Computed values

Within hybrid DFT (HSE06), a rhodium-for-silicon substitution in beta-N₄Si₃ in P6₃/m, hexagonal (charge -1, spin 1, about C1 symmetry, nucleus: Rh with 4 N at 1.91 to 2.05 Å, part of the defect and with the most spin) (remark: transition-metal guests' couplings missed their lab check; the orbital term is left out, and may be large) is found to have a ¹⁰³Rh isotropic hyperfine coupling constant A_iso of 37.1 MHz and an anisotropic ¹⁰³Rh hyperfine constant b (A∥ = a + 2b) of 17.7 MHz.